Compound	System	Functional	Remark	Electron affinity [eV]
SnSSe	2D form	PBE	doubtful	5.7
As2S3	2D form, +2% in-plane uniaxial strain perpendicular to the shortest lattice vector, other dimensions fixed	HSE06@PBE	-	3.5
ordered GeS0.5Se0.5	2D form, lattice fixed to that of Sn2SSe	rSCAN	-	3.8
Sn3Se5S	sheet, +1% biaxial strain in its plane	LAK	doubtful	5.2
ordered Sn0.5Ge0.5O2	2D form	PBEsol	-	5.5
PbO	2D form, uniaxial Δa/a0 = +0.5%, with a the shortest lattice vector	PBEsol	-	2.1
ordered Mo0.25W0.75Se2	2D form, biaxial strain ε∥ = +1%	HSE06@PBE	-	3.5
SnMgO2	2D form, biaxial strain ε∥ = -2%	r2SCAN	-	3.0
GeSb2SeTe3	2D form, uniaxial Δa/a0 = +1%, with a the shortest lattice vector	PBEsol	doubtful	5.3
SnSe	2D form	LDA	-	3.8
ordered TiS1.5Se0.5	2D form, uniaxial Δa/a0 = +1%, with a the shortest lattice vector	LDA	-	6.1
ordered SnSe0.5Te0.5	2D form	LDA	-	4.0
GaTe	2D form, biaxial strain ε∥ = +1.2%	HSE06@PBE	-	3.5
ordered Hf0.5Zr0.5S2	2D form, biaxial strain ε∥ = +2%	HSE06@PBE	-	4.7
ordered Sn0.5Ge0.5Se0.5Te0.5	2D form, uniaxial Δa/a0 = +3%, with a the shortest lattice vector	HSE06@PBE	doubtful	3.9
ordered CoCl1.5Br1.5	2D form	LDA	doubtful	5.6